According to DFT (PBEsol), TaPdCu in #187 has a room-temperature resistivity of 23.4 μΩ-cm.

At the DFT (r2SCAN) level, Sc6O in #162 shows a room-temperature resistivity of 72.1 μΩ-cm.